At the optB86b-vdW level, AcPtSb (F-43m) shows a volumetric mass density of 10.50 g/cm^3, an energy relative to competing phases of 129 meV per atom and a DOS(E_F) of 0.01 per eV per atom.

According to r2SCAN, KScP2O7 (P312) has an ion-clamped dielectric constant (r²SCAN) of 2.73.

At the r²SCAN+U level, K2FeGaO4 (Pc) shows a volumetric mass density of 3.53 g/cm^3 and an energy relative to competing phases of 27 meV per atom.

According to r2SCAN, Gd2N2H (Cm) has a volumetric mass density of 8.44 g/cm^3, an energy relative to competing phases of 64 meV per atom and a cohesive energy of 5.37 eV/atom.